Computed values

Crystal  Case  Method  Remark  Result
breaking of the Ti-O bond of TiF3-OSi(OH)3 by water in aqueous solution (a model cluster for titanium silicate)  3 further explicit waters, in pure water, hydrolysis  r2SCAN-D4/SMD//B3LYP-D4  this method missed its lab check; the change with temperature is unreliable; rough, as its top isn't a saddle; the metal has fewer neighbors than in many solids, so may react far more easily than its film; the metal may hold too few waters; ωB97M-V's barriers on metals are below measured ones; forms with a further bridge, which can be much lower, were left out  log10 of the Eyring rate per bond in s⁻¹ (80 °C, in pure water) 7.1; log10 of the Eyring rate per bond in s⁻¹ (160 °C, in pure water) 8.4
the aqueous cleavage of the In-N bond of In(NH2)2(NH3)-NHIn(NH2)2(NH3) (a cluster model of InN) by HF with H3O⁺  3 further explicit waters, etchant at 1 mol/L, its parts already together, a path on which the metal first binds the new group  ωB97M-V/C-PCM//B3LYP-D4  this method missed its lab check; the change with temperature is unreliable; the metal has fewer neighbors than in many solids, so may react far more easily than its film; the metal may hold too few waters; ωB97M-V's barriers on metals are below measured ones; forms with a further bridge, which can be much lower, were left out  log10 of the Eyring rate per bond in s⁻¹ (80 °C, 1 mol/L of preassociated etchant) 0.4
breaking of the Sn-O bond by aqueous F⁻ in tin silicate modeled as the cluster SnF3-OSi(OH)3  3 further explicit waters, etchant at 1 mol/L, a path on which the metal first binds the new group  PBE0-D3(BJ)/SMD//B3LYP-D4  this method missed its lab check; the change with temperature is unreliable; rough, as its top isn't a saddle; the metal has fewer neighbors than in many solids, so may react far more easily than its film; the metal may hold too few waters; ωB97M-V's barriers on metals are below measured ones; forms with a further bridge, which can be much lower, were left out  log10 of the Eyring rate per bond in s⁻¹ (80 °C, 1 mol/L of etchant) 3.5
H3O⁺-assisted cleavage of the Si–N bond of SiF3-NHSi(NH2)3 (a Si3N4 model cluster) by HF in water  3 further explicit waters, etchant at 1 mol/L, its parts already together, associative path  r2SCAN-D4/SMD//B3LYP-D4  this method missed its lab check; the change with temperature is unreliable; ωB97M-V's Si-N barriers are far below those from measured etch rates  log10 of the Eyring rate per bond in s⁻¹ (80 °C, 1 mol/L of preassociated etchant) 8.0
the aqueous cleavage of the Ge-O bond of Ge(OH)-OGeOH (a cluster model of GeO) by HF  3 further explicit waters, etchant at 1 mol/L, associative path  PBE0-D3(BJ)/SMD//B3LYP-D4  this method missed its lab check; the change with temperature is unreliable; rough, as its top isn't a saddle  log10 of the Eyring rate per bond in s⁻¹ (80 °C, 1 mol/L of etchant) 8.2
cleavage of the Ga–P bond by H3PO4 in water for the Ga(OH)2(H2O)-PH2 cluster model of GaP  1 further explicit water, etchant at 1 mol/L, a path on which the metal first binds the new group  PBE0-D3(BJ)/SMD//B3LYP-D4  this method missed its lab check; the change with temperature is unreliable; the metal has fewer neighbors than in many solids, so may react far more easily than its film; the metal may hold too few waters; ωB97M-V's barriers on metals are below measured ones  log10 of the Eyring rate per bond in s⁻¹ (80 °C, 1 mol/L of etchant) 5.4; log10 of the Eyring rate per bond in s⁻¹ (160 °C, 1 mol/L of etchant) 6.9
Si–C cleavage reaction Si(OH)2F–CH3 + H2O in aqueous solution (ethylenediamine-assisted, cluster model of low-k OSG)  3 further explicit waters, etchant at 1 mol/L, associative path  ωB97M-V/C-PCM//B3LYP-D4  this method missed its lab check; the change with temperature is unreliable  log10 of the Eyring rate per bond in s⁻¹ (80 °C, 1 mol/L of etchant) -8.0
Zr(OH)3-NHZr(OH)3 + OH⁻ reaction in water (Zr–N cleavage, cluster model of an oxidized Zr nitride surface)  3 further explicit waters, etchant at 1 mol/L, hydrolysis  LC-ωPBE-D3(BJ)/SMD//B3LYP-D4  this method missed its lab check; the change with temperature is unreliable; the metal has fewer neighbors than in many solids, so may react far more easily than its film; the metal may hold too few waters; ωB97M-V's barriers on metals are below measured ones; forms with a further bridge, which can be much lower, were left out  log10 of the Eyring rate per bond in s⁻¹ (80 °C, 1 mol/L of etchant) 3.6